Ta10Al6B (P-31m, #162) | RPBE (remark: −1.93 eV on another face) | adsorption energy of OH by RPBE -1.192 eV
LiMgPdGa (F-43m, #216), (110) facet, slab: large | RPBE | adsorption energy of OH by RPBE -1.51 eV
CaYZn10 (Pmmm, #47), (001) facet | RPBE (remark: relaxed again to a volume 8% larger than its try's) | adsorption energy of OH by RPBE -1.76 eV | adsorption energy of Cl by RPBE -2.43 eV | adsorption energy of Cl less that of OH by RPBE -0.665 eV
beta-Y5Mg24, (110) facet | RPBE | adsorption energy of OH by RPBE -1.99 eV | adsorption energy of Cl by RPBE -2.47 eV | adsorption energy of Cl less that of OH by RPBE -0.478 eV